First-principles data

compound; case; method; remark; infrared band strength per cell for out-of-plane polarisation [km/mol]
H-terminated Si(110) (apart from the reaction site); band of the Si-H stretch of SiH bonded to three Si (one mode per cell) at the reacting site after the step Cl* + H* → HCl(g) (at two top atoms that face each other across a trough (Ge-Cl and Ge-H)), 1.3 nm² cell; rev-vdW-DF2; "not checked against measurements; the product may have lower forms"; 8.1
α-cristobalite SiO2(101) with 4.9 single silanols per nm²; "band of the Si-O stretch of OH bonded to Si (mixed with the motion of the slab's own bonds; one mode per cell) at the reacting site after the step O-Hf(OMe)3* + H2S → O-Hf(OMe)2(SH)* + MeOH (earlier: Hf(OMe)4 monomer binds at O-H and loses OMe as MeOH), 1.6 nm² cell"; GGA-PBEsol; "not checked against measurements; the product may have lower forms"; 15
(0001) face of beta-Si₃N₄ carrying 6.0 NH₂ sites and 6.0 NH sites per nm²; "band of the antisymmetric deformation of CH3 bonded to C (mixed with the antisymmetric deformation of CH3 bonded to N; 3 modes per cell) at the reacting site before the step N-Hf(NH2)(NEtMe)2* + NH3 → N-Hf(NH2)2(NEtMe)* + HNEtMe (earlier: Hf(NEtMe)4 binds at N-H and loses NEtMe as HNEtMe, then NH3 replaces the grafted group's NEtMe with NH2, releasing HNEtMe), 1.5 nm² cell"; rev-vdW-DF2; not checked against measurements; 6.6